1. ZnInGaO4 [No. 160], P dopant on an O site (PO), Wyckoff 3a site, 3-fold coordinated by Ga, mean neighbour distance 1.91 Å: r²SCAN P–Ga nearest-neighbour bond length for charge -1 2.16 Å, off-center distance of the P dopant, charge state -1 0.32 Å
2. CuAu-ordered GaAlAs2 [P-4m2], interstitial P, an ordered alloy: HSE P–Ga nearest-neighbour bond length for charge +1 2.24 Å, P–Ga nearest-neighbour bond length for charge -1 2.26 Å